Simulation summary

[r²SCANh] Ba2 O3 Pd1 in Immm: calculated band gap = 1.25 eV